Simulation summary

| formula | symmetry | case | functional | result |
|---|---|---|---|---|
| Ge | Fd-3m | in biaxial tension in (100), equal strains in the plane, free along its normal | DFT (r2SCAN) | energy relative to the unstrained crystal at 12% in-plane biaxial strain 206.6 meV atom⁻¹; energy relative to the unstrained crystal at 14% in-plane biaxial strain 264.1 meV atom⁻¹; energy relative to the unstrained crystal at 16% in-plane biaxial strain 323.0 meV atom⁻¹; energy relative to the unstrained crystal at 17.3% in-plane biaxial strain 362.7 meV atom⁻¹; energy relative to the unstrained crystal at 18% in-plane biaxial strain 381.8 meV atom⁻¹; energy relative to the unstrained crystal at 19% in-plane biaxial strain 410.1 meV atom⁻¹ |
| GaAs | F-43m | tensile axis ∥ [210], all other σ_ij = 0 | DFT (r2SCAN) | elastic strain energy per atom under a tensile strain of 15% 141.3 meV atom⁻¹; elastic strain energy per atom under a tensile strain of 17.5% 183.9 meV atom⁻¹; elastic strain energy per atom under a tensile strain of 20% 228.9 meV atom⁻¹; elastic strain energy per atom under a tensile strain of 22.5% 275.0 meV atom⁻¹; elastic strain energy per atom under a tensile strain of 25% 321.1 meV atom⁻¹; elastic strain energy per atom under a tensile strain of 27.5% 366.4 meV atom⁻¹ |